O_i in amorphous InGaZnO4 with a low mass density of 5.53 g/cm³, site hosting a peroxo group at defect charge 0, one O having Zn and In neighbors at 1.96 and 2.13 Å respectively, its partner three In at 2.18, 2.24 and 2.33 Å by HSE06 (relaxed in HSE06) (remark: a learned potential made the glass; not checked against measurements, and a related check on crystals missed; one site in one model; includes a lasting rearrangement of the glass) => E_CBM - E(0/−1) 0.51 eV, E(0/−2) - E_VBM 1.70 eV, E(0/−1) - E_VBM 2.14 eV
argutite (germanium oxide), silicon substitutional on germanium complexed with a missing germanium atom (Si_Ge–v_Ge), charge -2, spin 1, about C1 symmetry, nucleus: O with 2 Ge at 1.77 to 1.78 Å, 2.91 Å from the atom with the most spin by HSE06 hybrid DFT => isotropic ¹⁷O hyperfine constant A_iso -3.60 MHz, ¹⁷O anisotropic hfi parameter (A∥ − a)/2 -1.65 MHz, local spin population from Voronoi analysis 0.018 electrons, site-projected net spin of s character (PAW sphere) 0.001 electrons, integrated p spin density inside the atomic PAW sphere 0.016 electrons
amorphous Y2O3, one N2 molecule, at one cell's bottleneck, in a ring of 4 Y and 4 O atoms, centred 1.91 Å from the nearest atom of the undisturbed glass, closest contact N to O 2.32 Å by r2SCAN on r2SCAN+rVV10 geometries (remark: not checked against measurements; a learned potential made the glass) => activation energy of permeability (peak of the lowest-barrier path across the glass, gas-phase reference) 2.79 eV, diffusion energy barrier ΔE_diff (top of the easiest pathway through the glass, with the lowest-energy site as zero) 2.37 eV
bond-breaking step HCOOH* → CHOH* + oxygen adatom on molybdenum (321) with a preadsorbed CO density of 9.0 nm⁻², 1.11 nm² surface supercell by harmonic transition-state theory on rev-vdW-DF2 (remark: this method missed its lab check on clean surfaces' barriers; the layer has a lower arrangement that the search missed; the barrier may be too high, as the path starts above the reactants' lowest state; the layer rearranges into a higher form than its reference, and a lower one may exist; the search may have missed a lower arrangement of the layer; any barrier to entering the layer is left out) => log10 of the reactive sticking coefficient at 300 °C, neglecting site blocking by the layer 0.0
gallium(III) nitride (P63mc), Ga recoil, wurtzite, PKA bonded to 4 N, 192-atom supercell at 0 K, recoil direction [-0.73 1 -0.27 -0.28], 43° from the direction to a bonded neighbor, impact parameter 1.0 Å with the N atom 3.6 Å ahead, single trajectory at a PKA energy of 61.6 eV by r2SCAN molecular dynamics => PE at 58.05 fs, referenced to the perfect lattice 37.07 eV, PE at 85.77 fs, referenced to the perfect lattice 42.35 eV
monoclinic La:HfO2 (space group P21/c) with 12.5% La on the cation sublattice, 3.12% compensating vacancies on the O sublattice and sequential dopant filling of adjacent cation layers perpendicular to the polar phase's c axis, Hf28La4O62 supercell, zero stress by HSE06 hybrid DFT => direction-averaged clamped-strain static permittivity 19.2, smallest principal component of the clamped static dielectric tensor 16.7, ε2^S (static, ε1^S ≤ ε2^S ≤ ε3^S, principal values) 20.0, largest principal low-frequency dielectric constant, clamped (fixed strain) 20.9
monoclinic hafnium dioxide (P21/c), yttrium substitutional on hafnium complexed with copper in an interstitial position (Y_Hf–Cu_i), charge +1, spin 1/2, about C1 symmetry, nucleus: O with 1 Cu at 1.91 Å, 2 Hf at 2.10 to 2.18 Å and 1 Y at 2.26 Å, 1.91 Å from the atom with the most spin by HSE06 hybrid DFT => integrated p spin density inside the atomic PAW sphere 0.077 electrons
diffusion of the pair of substitutional S and a vacancy on Si sites along the Σ3 (111)[1-10] symmetric tilt grain boundary in fluorite NiSi2 by RPBE (remark: not checked against measurements) => energy of the defect at the boundary minus that of the same defect in bulk NiSi2 -0.30 eV
antipolar orthorhombic (Pbca) ZrO2 doped with 6.25 cat.% Ga, charge-compensated by oxygen vacancies on 1.56% of the O sites, epitaxially strained to the (111) plane of the polar phase at 0% biaxial strain, in its own lowest-energy orientation, single Zr30Ga2O63 SQS by r2SCAN meta-GGA (remark: not checked against measurements) => calculated bandgap (counting any defect levels) 4.13 eV
porous organosilicate glass (SiCOH) with two methyl groups to three Si (modelled as Si27C18O45H54), one NO molecule, at one cell's lowest site, centred 2.43 Å from the nearest atom of the undisturbed glass, closest contact O to H 2.72 Å, at rest by r2SCAN+rVV10 (remark: the glass is a bond-switching model; the search can miss sites where the gas takes an electron or reacts) => Bader charge q_mol of the molecule -0.01 e, fraction of the free-molecule spin retained on the molecule 0.97, length of the intramolecular bond (r_intra) 1.164 Å, largest single-atom displacement of the glass network 0.34 Å, strain energy E_strain of the host glass 0.02 eV
shorted FeCAP made of (001)-oriented Pca21 Hf0.5Zr0.5O2 and (111)-oriented, titanium-terminated TiN electrodes, 8 cation planes thick, ordered alloy, rock-salt TiN strained to fit the film, abrupt single-domain model, polarization counted from cubic fluorite, polarized from bottom to top, with one added O atom between cation planes 6 and 7 from the bottom, one per 79 Å², neutral cell, planes counted from the interface that the polarization points away from by r2SCAN+rVV10 (remark: not checked against measurements; the film became distorted at an interface) => Fermi-level density of states of cation layer 7 0.057 per eV per cation, Fermi-level density of states of cation layer 8 0.33 per eV per cation
silicon-I, substitutional aluminum impurity complexed with a substitutional platinum impurity (Al_Si–Pt_Si), N↑ − N↓ equivalent to 0 μB at q = +1 and 1 μB at q = 0 by HSE06 hybrid DFT (remark: such energies were too low in their lab check) => vertical emission energy for radiative capture of an electron by the defect in charge state +1 0.66 eV, vertical photoionisation energy for electron release from charge state 0 0.94 eV, Eem for hole capture at q = 0 (vertical, if radiative) 0.20 eV, E_abs for hole photoemission to the valence band from q = +1 (vertical) 0.48 eV
zinc blende ZnS (F-43m), lead substitutional on zinc (Pb_Zn), q = 0 by r2SCAN meta-GGA => S Bader charge (mean of 4 atoms, 2.7 Å from defect centre) -0.96 e, Zn Bader charge (mean of 11 atoms, 3.9 Å from defect centre) 0.94 e, S Bader charge (mean of 4 atoms, 4.5 Å from defect centre) -0.94 e, Bader partial charge q on one zinc atom lying 5.4 Å from the defect center 0.94 e
hydrolytic ring opening of the silicon nitride model cluster SiF2NH(SiH2NH) at the Si–N bond of SiF2-NH with H3PO4 assistance in aqueous solution, extra explicit waters: 3, etchant: 1 M, mechanism: associative, path: alternative to the lowest found by r2SCAN-D4/SMD//B3LYP-D4 (remark: this method missed its lab check; ωB97M-V's Si-N barriers are far below those from measured etch rates) => Δ‡G at 25 °C (greatest increase from the reactants or any preceding local minimum) 80.2 kJ/mol
Mo2C (Pbcn), O trapped at a vacancy of Mo, O next to 5 Mo and 2 C, including the vacancy's formation, O taken from H2O with release of H2, removed Mo referred to the pure element by PBEsol on rescaled r2SCAN geometries (remark: not checked against measurements; a lower form may have been missed) => dissolution energy neglecting zero-point vibrations 3.92 eV, energy of solution corrected for zero-point vibrations using r2SCAN frequencies 3.71 eV
ordered Hf0.5Zr0.5O2 (Cmmm), platinum in an interstitial position (Pt_i), under the most favourable growth conditions for the dopant, Δμ_Pt = 0 eV relative to the elemental phase by r2SCAN with HSE06 band edges (remark: a lower state may be missing; not checked against measurements) => formation energy at the VBM for charge state -3 17.43 eV, formation energy at the VBM for charge state -4 22.14 eV, formation energy ΔEf with the Fermi level at the center of the bandgap 4.25 eV
amorphous In-Ga oxide (In:Ga = 1:5), O atom (neighbours Ga at 1.86 Å (which has 4 O), Ga at 1.92 Å (5 O), In at 2.03 Å (5 O); 2.39 Å from the defect) at interstitial H (charge -1; as H on metal; nearest metals Ga at 1.6 Å, Ga at 2.1 Å, In at 2.9 Å, Ga at 3.0 Å and Ga at 3.0 Å) by LAK ΔSCF on r2SCAN geometries (remark: not checked against measurements; a learned potential made the glass; usually not the lowest form at this charge; without the cell's charged background, about 0.2 eV higher per unit of positive charge) => O 1s BE shift vs. mean O BE of the defect-free film -0.49 eV
a-In–Ga–Zn–O with cation ratio In:Ga:Zn = 2:3:1, O atom (bonded to 3 In and 1 Ga at 2.00 to 2.37 Å), sample 6, generated by quenching, no defect introduced by r2SCAN with semicore states (remark: such values missed their lab check; a learned potential made the glass) => nuclear quadrupole coupling constant C_Q of ¹⁷O 2.50 MHz
OH/H-terminated Ge(100)-(2×1) (one of each per dimer, all OH on one side of the row), etch step (*Ge)2(*GeH)Ge(OH) + HCl(g) → (*Ge)2(*GeH)GeCl + H2O(g) (HCl replacing OH), reacting Ge with initial Ge–O 1.80 Å and Ge–Ge 2.44, 2.45, 2.52 Å, 1.80 Å bond cleaved, 1.28 nm² supercell by transition-state theory on HSE06-D3(BJ)//r2SCAN+rVV10 with a CCSD(T) cluster correction (remark: r2SCAN+rVV10 missed its lab check on barriers; a higher saddle may lie on the way; a proton is already shared or passed in the adsorbed state; the saddle covers only a later part of the step) => common logarithm of the rate coefficient in s⁻¹ for crossing the barrier from the adsorbed state at 25 °C 8.6, common logarithm of the rate coefficient in s⁻¹ for crossing the barrier from the adsorbed state at 250 °C 10.5, common logarithm of the rate coefficient in s⁻¹ for crossing the barrier from the adsorbed state at 600 °C 11.5
a-In–Ga–Zn–O with cation ratio In:Ga:Zn = 2:1:1, O atom (neighbours In at 2.00 Å (which has 4 O), In at 2.08 Å (6 O), In at 2.14 Å (4 O); 3.24 Å from the defect) at an O vacancy holding one H (charge -1; as H on metal; the missing O was bonded to 3 In and 1 Zn; nearest metals Zn at 1.7 Å, In at 1.9 Å, In at 2.0 Å, In at 2.4 Å and Ga at 3.7 Å) by LAK ΔSCF on r2SCAN geometries (remark: not checked against measurements; a learned potential made the glass; it may ionize in a larger cell; metals trap two of the electrons, and in HSE06 such forms are almost never as stable as charge +1; without the cell's charged background, about 0.2 eV higher per unit of positive charge) => O 1s BE shift vs. mean O BE of the defect-free film -1.02 eV
clean copper (110) surface, ordered monolayer of the thiol C6H6S (R-SH → RS* + ½ H2, R = phenyl), 3.72 molecules/nm², 1 per cell by BEEF-vdW on rev-vdW-DF2 geometries (remark: not checked against measurements; without the metal adatoms that real thiolates bind; a thicker slab binds a little more weakly) => ΔE_rxn per molecule (vs uncoated surface + gas, negative if favourable) -1.25 eV
a free-standing (110) film of 4 cation layers cut from α-PbO2-type (Pbcn) TiO2, indexed on a 4.5 × 5.5 × 4.9 Å cell, with 2 HF taken up on each face per 35 Å² cell by LDA on r2SCAN+rVV10 geometries (remark: not checked against measurements; these methods wrongly put other TiO2 phases below rutile) => total energy minus the energies of bulk rutile (P42/mnm) and isolated HF at 0 K -185.4 meV per cation, energy of the bulk counterpart above bulk rutile (P42/mnm) -28.2 meV per cation
single H trapped at an O vacancy in amorphous In–Ga–O with an In:Ga cation ratio of 2:1, site average by HSE06 (relaxed in HSE06) + transition-state theory with r2SCAN prefactors (remark: a learned potential made the glass; not checked against measurements; in r2SCAN it would probably ionise first at some sites) => log10 of the hop rate (s⁻¹) for the lowest-barrier H jump between metal atoms, charge state +1, 100 °C -9.4, log10 of the hop rate (s⁻¹) for the lowest-barrier H jump between metal atoms, charge state +1, 250 °C -2.9, log10 of the hop rate (s⁻¹) for the lowest-barrier H jump between metal atoms, charge state +1, 400 °C 0.7
hafnium orthosilicate (I41/amd), antisite silicon on the hafnium sublattice complexed with a missing hafnium atom (Si_Hf–v_Hf), charge 0, spin 1, about C1 symmetry, nucleus: Si with 4 O at 1.60 to 1.70 Å, 4.42 Å from the atom with the most spin by DD-PBE0 on HSE06 geometries => local spin population from Voronoi analysis -0.005 electrons
Al/Co-terminated CoAl(110) with one Co atom 2.1 Å below the surface replaced by Zr by BEEF-vdW on rescaled rev-vdW-DF2 geometries (remark: the same calculation in rev-vdW-DF2 missed its lab check on pure metals) => incorporation energy of Zr in place of Co with respect to crystalline Zr and ferromagnetic crystalline Co 1.27 eV, E_seg (vs. equivalent site 4.1 Å deep, negative when this site is preferred) -1.47 eV
amorphous SiO2 (low density), one NO molecule, at one cell's bottleneck, in a ring of 9 Si and 9 O atoms, centred 2.59 Å from the nearest atom of the undisturbed glass, closest contact O to O 2.72 Å, at the transition state by r2SCAN+rVV10 (remark: the glass is a bond-switching model; the search can miss sites where the gas takes an electron or reacts) => highest harmonic frequency of the guest (host atoms fixed) 1990 cm^-1, 2nd largest harmonic wavenumber of the guest species with the host immobilized 180 cm^-1, harmonic vibrational frequency of the guest's 3rd highest mode with the glass atoms frozen 110 cm^-1, harmonic vibrational frequency of the guest's 4th highest mode with the glass atoms frozen 60 cm^-1
the reaction Cu(Me-amd)* → Cu* + Me-amd* on Al-terminated θ-CuAl2(001) precovered with 15.7 Al per nm², 1.46 nm² cell, Me-amd: N,N'-dimethylacetamidinate by harmonic transition-state theory on optB88-vdW//rev-vdW-DF2 (remark: the same calculation in rev-vdW-DF2 missed its lab check on clean surfaces' barriers; may be too fast, as any rise to the separated fragments isn't counted) => base-10 logarithm of the reactive sticking coefficient at 300 °C 0.0
the gas-phase addition RuOF4 + HI → Ru(OH)F4I by r2SCAN-D4//ωB97X-D3(BJ) (remark: not checked against measurements; spin-contaminated) => enthalpic barrier at 298 K from infinitely separated reactants along the singlet reaction path 76.9 kJ/mol
Si dangling bond (backed by three O) with P in place of the Si near the interface of SiO2 on Si(001) (model 2), at a depth of 2.6 Å in amorphous SiO2 from interface 1 by r2SCAN meta-GGA (remark: one site in one model; not checked against measurements) => passivation reaction energy (negative if exothermic) exchanging atoms with black P and Si (Fermi level at mid-gap of Si) 0.66 eV
rhenium (P63/mmc), substitutional manganese impurity (Mn_Re) by RPBE on r2SCAN geometries (remark: not checked against measurements) => heat of solution of Mn from bulk manganese 0.29 eV
nitrogen vacancy near the HfO2/GaN(0001) interface, depth 0.9 Å in GaN, interface 2 = N-polar (000-1) GaN meeting HfO2, 3 Ga + 1 Hf nearest neighbours by HSE06 hybrid DFT (remark: one site in one model; a metastable level; the defect moves or rebonds away from this site; includes a wider rearrangement of the stack; this method missed its lab check) => vertical trap level above EV of GaN, charge state +2 → +3 1.85 eV, structural relaxation energy after vertical charging, q = +2 to q = +3 1.23 eV, offset ΔQ of the potential energy minima in the configuration coordinate diagram, +3/+2 9.2 amu^½ Å
bare GaAs(110), O atom (bonded to C and Al, and to Ga of the surface) of intact adsorbed AlMe2(OiPr), coverage 0.74 per nm² by r2SCAN+rVV10 => internuclear distance of the oxygen-carbon bond 1.48 Å, internuclear distance of the oxygen-aluminum bond 1.85 Å, adsorbate–surface O–Ga bond length 2.02 Å, height z (z = 0 at the top heavy atom of the adsorbate-free surface) 1.3 Å